{"formula": "MgP2Cr2O10", "sg": "P1", "xc": "DFT (PBE)", "net magnetization [μB/atom]": 0.3}
{"formula": "rock-salt MnO", "sg": "Fm-3m", "xc": "DFT (PBE)", "remark": "not the ground state", "net magnetization [μB/atom]": 2.3}
{"formula": "NiAs-type iron monoxide", "case": "+3% uniaxial strain along [11-20]", "xc": "DFT-LDA", "net magnetization [μB/atom]": 0.0}
{"formula": "copper dichloride", "case": "isolated sheet, +0.5% biaxial strain in its plane", "xc": "DFT (PBEsol)", "net magnetization [μB/atom]": 0.0}
{"formula": "LiZnMnF6", "sg": "P321", "xc": "PBE+U", "net magnetization [μB/atom]": 0.4}
{"formula": "CuMnSb", "sg": "I-4m2", "case": "-4.5% uniaxial strain along [100]", "xc": "revTPSS", "net magnetization [μB/atom]": 0.0}
{"formula": "CoAl", "sg": "C2/m", "case": "spins ferromagnetic", "xc": "DFT (PBEsol)", "net magnetization [μB/atom]": 0.1}
{"formula": "V2TaNbO8", "sg": "C2/m", "xc": "r2SCAN meta-GGA", "net magnetization [μB/atom]": 0.3}
{"formula": "CuNiTi2O6", "sg": "R3", "xc": "DFT (PBE)", "net magnetization [μB/atom]": 0.3}
{"formula": "CuNiF4", "sg": "Cmmm", "xc": "DFT (PBE)", "remark": "doubtful", "net magnetization [μB/atom]": 0.2}
{"formula": "Ni2PBr", "sg": "R3m", "case": "on the lattice of Cu2PBr", "xc": "DFT (PBE)", "net magnetization [μB/atom]": 0.2}
{"formula": "Co3Pt2Cu3", "sg": "P4mm", "case": "+1.8% shear strain between [001] and [110]", "xc": "DFT-LDA", "net magnetization [μB/atom]": 0.7}
{"formula": "Cs2FeAs2O7", "sg": "Cc", "xc": "PBE+U", "net magnetization [μB/atom]": 0.0}
{"formula": "Ba3Co2Ge4O14", "sg": "C2", "xc": "PBE+U", "net magnetization [μB/atom]": 0.0}
{"formula": "MnZn4", "sg": "Im-3m", "case": "-1% uniaxial strain along [001]", "xc": "DFT (PBEsol)", "remark": "not the ground state", "net magnetization [μB/atom]": 0.0}
{"formula": "GaCrP", "sg": "P-62m", "xc": "RPBE", "net magnetization [μB/atom]": 0.2}
{"formula": "Ta2MnFe", "sg": "P4/mmm", "xc": "r2SCAN meta-GGA", "net magnetization [μB/atom]": 0.2}
{"formula": "TiVCl6", "sg": "P-31m", "case": "-1.6% uniaxial strain along [0001]", "xc": "vdW-DF-cx", "net magnetization [μB/atom]": 0.2}
{"formula": "Mn3CoCu2Al6", "sg": "P4/mmm", "xc": "DFT (PBEsol)", "net magnetization [μB/atom]": 0.5}
{"formula": "HfVTe4", "case": "sheet", "xc": "HSE06 hybrid DFT", "net magnetization [μB/atom]": 0.3}
{"formula": "FeCo6Pt7", "sg": "P4/mmm", "case": "at 10 GPa", "xc": "DFT (PBE)", "net magnetization [μB/atom]": 1.2}
{"formula": "IrCo2Ni", "sg": "P3m1", "case": "+1% uniaxial strain along [1-100]", "xc": "LAK", "net magnetization [μB/atom]": 1.3}
{"formula": "Cr3Fe3Ni2C2", "sg": "P-4m2", "case": "+0.8% uniaxial strain along [110]", "xc": "DFT (PBEsol)", "remark": "doubtful", "net magnetization [μB/atom]": 0.6}
{"formula": "YbMn2SbBi", "sg": "P3m1", "xc": "DFT (PBEsol)", "remark": "4f moments left out", "net magnetization [μB/atom]": 0.0}
{"formula": "Rh2VSn", "sg": "Fm-3m", "xc": "DFT (PBEsol)", "net magnetization [μB/atom]": 0.6}
{"formula": "DyMn2Si2", "sg": "I4/mmm", "xc": "AM05+U", "net magnetization [μB/atom]": 1.6, "measured": "saturation moment per atom = 1.31 μB (ThCr2Si2 type, powder, 4.2 K, at 20 kOe, Faraday method)"}
{"formula": "CrNiSe2", "sg": "P-3m1", "xc": "AM05", "net magnetization [μB/atom]": 0.6}
{"formula": "CoZn3Fe8O16", "sg": "P-4m2", "xc": "PBE+U", "net magnetization [μB/atom]": 1.3}
{"formula": "V2SeS", "sg": "P-6m2", "xc": "SCAN", "remark": "not the ground state", "net magnetization [μB/atom]": 1.3}
{"formula": "Pd2Co3", "sg": "I4/mmm", "xc": "DFT (PBE)", "net magnetization [μB/atom]": 1.2}
{"formula": "BaCuCoAs2", "sg": "I-4m2", "case": "-1% biaxial strain in the (001) plane", "xc": "DFT (PBE)", "net magnetization [μB/atom]": 0.2}
{"formula": "TaCo3", "sg": "Pm-3m", "case": "on the lattice of TaRu3", "xc": "DFT (PBE)", "net magnetization [μB/atom]": 0.5}